First-principles data

According to r2SCAN+U, Zn3V2O8 (space group P21/c) has a volume of 13.3 Å³/atom. According to r2SCAN, the (111) surface of CuPd2Te2 (space group C2) has a surface energy of 0.32 J/m2. According to r2SCAN, the cubic Zr₆In₂N (211) surface (space group Fm3̄m) has a work function of 3.70 eV. At the r2SCAN+rVV10 level, rhombohedral ScGaTe₃ (space group R3m) shows a net magnetic moment of 0.00 μB/atom. According to r2SCAN, rhombohedral Fe₃Ni₃In₂N₂ (space group R3̄m) has a largest atomic moment of 2.38 μB, a magnetisation of 0.21 T, a size of the spin polarisation at Fermi level of 35 % and a lead of parallel spins over the best other order of -7 meV per magnetic atom. At the r2SCAN+U level, cubic titanium pyrophosphate (space group Pa3̄) shows a formation energy of -2.73 eV/atom. According to r2SCAN, orthorhombic TiGe (space group Pnma) has a density of 6.27 g/cm³, an energy above competing phases of 36 meV/atom, a cohesive energy of 4.90 eV/atom and a states at Fermi level of 0.22 per eV per atom. Measurements on TiGe (orthorhombic, Pmm2) find a density of 5.86 g/cm³. According to r2SCAN+rVV10, orthorhombic CsTmCdTe₃ (space group Cmcm) has a density of 6.08 g/cm³ and an energy above competing phases of -17 meV/atom. In experiments on it, the density is 6.036 g/cm³ (orthorhombic, calculated from X-ray cell). According to r2SCAN, hexagonal Be₂TiN₂ (space group P6₃/mmc) has a volume of 7.5 Å³/atom. According to r2SCAN, Ta2SiC (space group P63/mmc) has a net magnetic moment of 0.00 μB/atom. At the RPBE level, the (110) surface of InV2O4 (space group I41/amd) (slab: large) shows an adsorption energy of H by RPBE of 0.20 eV. At the the study of a defect in HSE06 (with r2SCAN's lattice and size correction) level, substitutional P on the S site in tetragonal ZnBeS₂ (space group I4̄2d) shows a defect's donor level by HSE06, below the conduction-band bottom of 3.25 eV, a defect's acceptor level by HSE06, above the valence-band top of 1.19 eV and a defect's deepest level by HSE06, from the nearer band edge of 1.19 eV. At the r2SCAN+rVV10 level, NaSr6Ni8Ir2Zn3Si2 (space group P-3m1) shows a bulk modulus of 45 GPa. At the r2SCAN+rVV10 level, the trigonal Sc₂Ta₂W₃Re₂ (011̄2) surface (space group P3̄m1) shows a surface energy of 3.16 J/m2. At the r2SCAN+D4 level, trigonal GeSi₄Cl₂ (space group P3̄m1) shows a bulk modulus of 36 GPa. At the r2SCAN level, D024 HfPt3 (space group P63/mmc) shows a bulk modulus of 251 GPa. At the r2SCAN+U (on a learned potential's structures, which DFT didn't relax again where its forces were small, with any size correction from that potential's own relaxations) level, rhombohedral La₂FeAlO₆ (space group R3̄) (ion: O, by: vacancy, directions: 3) shows a migration barrier for O by vacancies in all three directions of 0.66 eV. According to r2SCAN, monoclinic Sr₉Y₂Bi₂Se₉ (space group C2/m) (nonmagnetic calculation) has a density of 5.08 g/cm³ and a cohesive energy of 4.44 eV/atom. At the r2SCAN level, the trigonal La₆Rh₅ (112̄1) surface (space group P3̄1m) shows a work function of 2.82 eV. According to r2SCAN+rVV10, L10 PdAg has a density of 11.32 g/cm³, an energy above competing phases of 17 meV/atom, a cohesive energy of 3.87 eV/atom and a states at Fermi level of 0.37 per eV per atom. According to r2SCAN+rVV10, rhombohedral La₂SbTe (space group R3̄m) has a volume of 34.3 Å³/atom. At the r2SCAN+U level, the triclinic Ni₄Ta₇VO₂₄ (210) surface (space group P1) shows a surface energy of 1.20 J/m2. According to r2SCAN+rVV10, the orthorhombic CuMg₃AlTe₅ (401) surface (space group C222) has a surface energy of 0.49 J/m2. According to r2SCAN, rhombohedral RuIr₂Zn₉ (space group R3̄m) (remark: the magnetic order is undecided) has a net magnetic moment of 0.01 μB/atom.